tetragonal Sr2Au4GaGe3 [No. 115]
functional: r2SCAN meta-GGA
energy of formation: -0.55 eV/atom

tetragonal TiTaWRu [No. 99]
functional: r2SCAN meta-GGA
energy of formation: -0.37 eV/atom